DFT results

Q: What does HSE06 on r²SCAN geometries give for an H atom (of a hydroxyl; nearest O at 0.973 and 1.98 Å; its O has Ga at 1.91 Å (which has 4 O), In at 2.24 Å (5 O), Zn at 2.33 Å (5 O)) at interstitial H (charge -1; as a hydroxyl; nearest metals Ga at 2.5 Å, Zn at 2.6 Å, Ga at 2.6 Å, In at 2.8 Å and Ga at 3.0 Å) in amorphous InGaZnO4 (cooled at 270 K/ps) (remark: such values missed their lab check, which had only other elements; a learned potential made the glass; metals trap two of the electrons, and in HSE06 such forms are almost never as stable as charge +1; includes a lasting rearrangement of the glass)?
A: The ²H quadrupole coupling constant C_Q is 0.268 MHz and the asymmetry parameter η of the electric field gradient tensor is 0.04.